DFT results

- Pd2Si (I4/mmm): HSE06 hybrid DFT near-Fermi-level density of states (DOS, window half-width ≈ 0.4 eV) 0.377 states/eV per atom, highest Gamma-point phonon wavenumber of the calculated cell 347.7 cm⁻¹
- Al1 Au1 Ti1 (F-43m, No. 216): rSCAN average volume per atom 18.6 Å³/atom
- Ca1 F6 Fe1 In1 (P3m1, No. 156): GGA-PBEsol largest on-site spin moment 3.947 Bohr magnetons
- wurtzite InN (P63mc, No. 186): mBJ computed direct band gap 0.813 eV; vs measured: band gap = 0.67 eV (wurtzite, 300 K)